Simulation summary

| formula | system | functional | remark | Bader charge of the molecule [e] | bond length in the molecule [Å] | largest displacement of an atom of the glass [Å] | strain energy of the glass [eV] |
|---|---|---|---|---|---|---|---|
| SiO2 in non-crystalline form | one CO molecule, guest stationary in the most stable position of one cell, its centre 3.34 Å from the nearest atom of the empty glass, nearest guest–host pair C–O at 3.23 Å | r2SCAN+rVV10 | a learned potential made the glass | 0.00 | 1.137 | 0.03 | 0.00 |